{"compound": "BaAl2HfO6", "space_group": "P4/mmm", "method": "DFT-r2SCAN", "remark": "doubtful: it includes the strain energy of another functional's geometry", "formation energy [eV atom⁻¹]": -3.1}
{"compound": "Cs2LiGaCl6", "space_group": "R-3m", "method": "DFT-PBE", "remark": "doubtful: it includes the strain energy of another functional's geometry", "formation energy [eV atom⁻¹]": -1.7}
{"compound": "BeCl2 (beryllium chloride)", "space_group": "P-3m1, #164", "method": "DFT (LDA)", "formation energy [eV atom⁻¹]": -1.4, "expt.": "BeCl2 (phase not stated): formation enthalpy -468.6 kJ/mol, or -1.619 eV/atom (298 K)"}
{"compound": "TaTiSi2", "space_group": "R-3m, #166", "method": "DFT-r2SCAN", "remark": "doubtful: it includes the strain energy of another functional's geometry", "formation energy [eV atom⁻¹]": -0.3}